| Crystal | Space group | Case | Theory | Longest Na bond length in the first coordination shell [Å] | Relative volume variation [%] |
|---|---|---|---|---|---|
| Na3Mn2BiO6 | C2/m | at a pressure of 15 GPa | HSE06 | 2.451 | -12.02 |